Computed values

Crystal & Symmetry & System & Method & Remark & Result \\
\hline
amorphous SiO₂ slab bearing 4.1 OH per square nanometer of surface & - & band of the Si-O stretch of O bonded to Hf and Si (the lower in wavenumber of 2 such; 3 modes per cell) at the reacting site after the step O-H* + (O)2Hf(NEtMe)2* → (O)3Hf(NEtMe)* + HNEtMe (earlier: Hf(NEtMe)4 binds at O-H and loses NEtMe as HNEtMe, then the grafted group loses NEtMe as HNEtMe to another O-H), cell area 1.5 nm² & r2SCAN+rVV10 & not checked against measurements; one small patch, and a learned potential made the glass; the product may have lower forms & out-of-plane IR intensity per cell 140 km/mol \\
polar o-ZrO₂ co-doped with cation-site Al (6.25%) and anion-site H (3.12%) & - & fully relaxed, one Zr₃₀Al₂O₆₂H₂ SQS, uniform shift-across (SA) switching path through Pbcm, O passing through the cation planes & HSE06 on r2SCAN+rVV10 geometries & not checked against measurements & transition-state energy for polarization switching, relative to the initial polar state 167.0 meV per formula unit \\
ZB indium phosphide & - & defect pair of a N atom occupying a P lattice site and a P monovacancy (N_P–V_P), lowest formation energy configuration for each q & HSE06 & - & (-1/+1) transition level above the valence band 1.00 eV; pressure coefficient of ε(+1/-1) − EV -50 meV/GPa; pressure coefficient of EC − ε(+1/-1) 139 meV/GPa \\
In-Ga-Zn oxide (amorphous, 3:1:2 metal atomic ratio) & - & O atom (bonded to 3 In and 1 Zn; 2.99 Å from the defect) at an O vacancy with one H 2.3 Å away (charge -1; as H on metal; the missing O was bonded to 3 In and 1 Ga; the metals nearest to the vacant site are Ga at 1.8 Å, In at 2.1 Å, In at 2.3 Å, In at 2.7 Å and Zn at 3.0 Å) & r2SCAN & such values missed their lab check; a learned potential made the glass; the structure isn't a minimum in HSE06; it may ionize in a larger cell; metals trap two of the electrons, and in HSE06 such forms are almost never as stable as charge +1 & ¹⁷O quadrupole coupling constant (C_Q) -2.49 MHz; electric field gradient asymmetry parameter 0.77 \\
monoclinic zirconia & P2₁/c, monoclinic & C atom occupying an O lattice site (C_O), 3-fold Zr-coordinated O site, mean distance 2.09 Å, total magnetic moment 2 μB for q = +2 and 1 μB for q = +1, metastable configuration for q = +1 & HSE06 & one charge is never the lowest (negative U); the spin is unsure; such barriers missed their lab check, and real ones can be far lower & Marcus barrier for electron capture in charge state +2 0.35 eV \\
intermediate local minimum on the potential energy surface of the gas-phase protolysis SiBr(NH₂)₃ + NH₃ → Si(NH₂)₄ + HBr & - & S = 0, reacting bonds present: only the original H-N and the newly formed Si-N & PW6B95-D3(BJ)//ωB97X-D3(BJ) & not checked against measurements & enthalpy minus the summed enthalpies of the isolated reactants, all at 298 K -11.2 kJ/mol \\
isolated Ag adatom on an h-BN monolayer & - & - & HSE06+D3(BJ)//r2SCAN+rVV10 & the same calculation in r2SCAN+rVV10 missed its lab check on metal adatoms & Eb of the adatom relative to the free atom (negative = bound) -0.244 eV \\
C-doped InSb (F-43m, 4.5×10²⁰ cm⁻³, 3.12% of Sb sites substituted) & - & periodically arranged neutral impurities, cell dimensions from r2SCAN+rVV10 for the undoped crystal, no spin-orbit interaction & r2SCAN & the same calculation in HSE06 missed its lab check & calculated ΔEg (undoped host, same hole density, jellium background) 0.004 eV; blue shift of the absorption edge of the undoped host at the same hole concentration in jellium 0.407 eV; hole effective mass from the plasma frequency (undoped host in jellium, same p) 0.377 m_0; unscreened plasma energy of the pristine host with as many holes and a uniform compensating background charge 1.28 eV \\
the reactant complex of the gas-phase protolysis Ta((CH3)3CN)(N(CH3)2)3 + CH3OH → Ta((CH3)3CN)(N(CH3)2)2(CH3O) + HN(CH3)2 & - & singlet & r2SCAN-D4//ωB97X-D3(BJ) & not checked against measurements & enthalpy minus the summed enthalpies of the isolated reactants, all at 298 K -27.8 kJ/mol \\
bare (001) surface of monoclinic HfO₂ & - & Si atom (bonded to 2 N and 2 C) of intact adsorbed SiMe2(NMe2)2, surface concentration Γ = 0.95 nm⁻² & HSE06 ΔSCF on r2SCAN+rVV10 geometries & not checked against measurements; the surface is metastable, as it has a lower form; a bond of the surface opens & change in Si 2p3/2 binding energy from that of Si bonded to 2 N and 2 C in bis(dimethylamino)dimethylsilane (BDMADMS) vapour 0.86 eV \\
one Ni adatom on the W(110) surface biaxially compressed by 3% & - & - & transition-state theory on r2SCAN+rVV10 & not checked against measurements & surface-diffusion hop rate per path, lowest-barrier direction, 25 °C 2700 s⁻¹; surface-diffusion hop rate per path, lowest-barrier direction, 100 °C 150000 s⁻¹; surface-diffusion hop rate per path, lowest-barrier direction, 250 °C 1.5e+07 s⁻¹; surface-diffusion hop rate per path, lowest-barrier direction, 400 °C 2e+08 s⁻¹ \\
H-saturated Si(100)-2×1 (two H per dimer, one on each Si) & - & reaction Si-H* + AlCl3 → Si-Cl* + AlHCl2 (ligand's swap with surface hydrogen), 1.18 nm² supercell & HSE06-D3(BJ)//r2SCAN+rVV10 with a ωB97M-V cluster correction & not checked against measurements & ΔE‡ relative to the adsorbed reactants 0.90 eV; saddle-point energy relative to the reactant asymptote 0.07 eV; E(TS) − E(adsorbed products) 0.52 eV; overall Ea (max. rise from any state to a later state, incl. desorption) 1.35 eV \\
aqueous-phase splitting of the Ga(OH)₂(H₂O)-OZn(OH)(H₂O)₂ cluster at its Ga-O linkage by H₃PO₄ (model for IGZO, ITO and other In, Ga, Zn or Sn oxides) & - & with 3 extra water molecules treated explicitly, 1 mol L⁻¹ etchant, direct pathway involving no adduct & LC-ωPBE-D3(BJ)/SMD//B3LYP-D4 & this method missed its lab check; another path, with a much lower barrier, may be taken instead; the metal has fewer neighbors than in many solids, so may react far more easily than its film; the metal may hold too few waters; ωB97M-V's barriers on metals are below measured ones; forms with a further bridge, which can be much lower, were left out & activation free energy at 25 °C (largest rise from the reactants or any earlier minimum) 41.6 kJ/mol; decadic logarithm of the Eyring–Polanyi rate per bond in s⁻¹ at 25 °C with etchant at 1 mol dm⁻³ 5.5 \\
non-polar Pbcn phase of Hf₀.₅Zr₀.₅O₂ with 6.25% of the cations replaced by Mg and 12.5% by Ta & - & cell and ions relaxed to zero stress, single Hf₁₃Zr₁₃Ta₄Mg₂O₆₄ SQS cell & r2SCAN+rVV10 & - & volume/cation 36.09 Å^3 \\
rhenium & P6₃/mmc, hexagonal & freestanding 2.95-nm-thick (101̄1)-oriented thin film, film of 28 atomic layers, two Re-terminated surfaces cut 0.35 Å above the underlying layer, conduction along [12̄10] at 300 K, site-projected using atomic spheres & r2SCAN & - & proportion of the total ballistic conductance G_bal in atomic plane 7, counting from the top 3.2 %; proportion of the total ballistic conductance G_bal in atomic plane 8, counting from the top 3.0 %; proportion of the total ballistic conductance G_bal in atomic plane 9, counting from the top 3.3 %; proportion of the total ballistic conductance G_bal in atomic plane 10, counting from the top 3.4 %; proportion of the total ballistic conductance G_bal in atomic plane 11, counting from the top 3.2 %; proportion of the total ballistic conductance G_bal in atomic plane 12, counting from the top 3.2 % \\
zincite (zinc oxide) & - & Br atom occupying an O lattice site (Br_O), q = +1, w/o free-carrier scattering, directional avg. & r2SCAN + T-matrix and Boltzmann transport & this method missed its lab check on dopants that give free carriers; the defect's scattering is probably a little low & defect density threshold for 10% suppression of κph at T = 300 K 1.2e+19 cm^-3; defect density threshold for 50% suppression of κph at T = 300 K 2.1e+20 cm^-3 \\
In-Ga-Zn oxide (amorphous, 3:1:1 metal atomic ratio) & - & O atom (bonded to 4 In; 2.64 Å from the defect) at an O vacancy (charge +2; the missing O was bonded to 3 In and 1 Zn; nearest metals In at 2.5 Å, In at 2.6 Å, Zn at 2.7 Å, In at 2.9 Å and In at 3.4 Å) & r2SCAN & such values missed their lab check; a learned potential made the glass & ¹⁷O quadrupole coupling constant (C_Q) -1.07 MHz; electric field gradient asymmetry parameter 0.65 \\
gas-phase reaction Mo(N(CH3)2)4 + cyclo[NHSiH2NHSiH2] → Mo(cyclo[NSiH2NHSiH2])(N(CH3)2)3 + HN(CH3)2 & - & second reactant: a molecular model of a silazane ring of two Si; surface modeled: silicon nitride & ωB97X-D3(BJ) & - & length of the reacting Mo–N bond in the first reactant 1.93 Å; MBO(Mo–N) for the reacting bond in the first reactant 0.96; atomic charge of Mo in the first reactant from Hirshfeld population analysis 0.64 e \\
amorphous Ga-Zn oxide (Ga:Zn = 2:1) & - & O atom (bonded to 2 Ga and 1 Zn; 3.66 Å from the defect) at interstitial H (charge -1; as a hydroxyl; nearest metals Ga at 2.4 Å, Zn at 2.5 Å, Zn at 2.6 Å, Zn at 2.6 Å and Ga at 2.7 Å) & HSE06 on r2SCAN geometries & such values missed their lab check; a learned potential made the glass; metals trap two of the electrons; includes a lasting rearrangement of the glass & ¹⁷O quadrupole coupling constant (C_Q) 5.42 MHz \\
pristine monoclinic WO₃(001) & - & etch step *W + *OH + HBr(g) → *W-Br + H2O(g) (HBr turning OH into H2O; once the site has reacted with 1 HBr), 1.08 nm² surface cell & HSE06-D3(BJ)//r2SCAN+rVV10 & not checked against measurements; a better way to the gas may need less & ΔE_des of the gaseous product 0.96 eV \\
InGaZnO₄ in the amorphous state & - & Ga atom (bonded to 5 O; to 6 O without the defect; 2.34 Å from the defect) at an O vacancy holding one H (charge -1; as H on metal; the missing O was bonded to 2 In, 1 Ga and 1 Zn; nearest metals In at 1.8 Å, Zn at 1.9 Å, Ga at 2.3 Å, In at 2.6 Å and Zn at 3.0 Å) & LAK on r2SCAN geometries & such values missed their lab check; a learned potential made the glass; it may ionize in a larger cell; metals trap two of the electrons, and in HSE06 such forms are almost never as stable as charge +1 & ⁷¹Ga QCC (C_Q) 22.5 MHz \\
beta-Ga2O3 & C2/m & N on O's site next to a vacancy of Ga, on the Ga site with 4 O neighbours at a mean 1.84 Å and the O site with 3 Ga neighbours at a mean 1.87 Å, net spin 0 μB at charge -2 and 1 μB at charge -3 & r2SCAN & one charge is never the lowest (negative U); a lower electronic state was found; the pair isn't bound at some charges; one vibration describes it poorly; such barriers missed their lab check, and real ones can be far lower & classical electron trapping barrier from configuration-coordinate potential energy curves, defect charge -2 before capture 0.48 eV \\
amorphous Al₂O₃ slab bearing 7.2 OH per square nanometer of surface & - & band of the Al-O stretch of OH bonded to Al (mixed with the antisymmetric Al-O stretch of OH bonded to three Al; the 3rd highest in wavenumber of 3 such; one mode per cell), cell area 1.1 nm² & rev-vdW-DF2 & such values missed their lab check in r2SCAN+rVV10; one small patch, and a learned potential made the glass; less sure, as it couples to atoms that were held & ν̃_harm 656 cm⁻¹ \\
silicon carbodiimide nitride & Aea2, orthorhombic & Ti atom occupying a C lattice site (Ti_C) & DD-RSH-CAM & a further charge may be stable; the carriers may be the host's own; a charge may not be stable; this method missed its lab check & q_max (stable charge states) 2 e; lowest stable defect charge state -4 e \\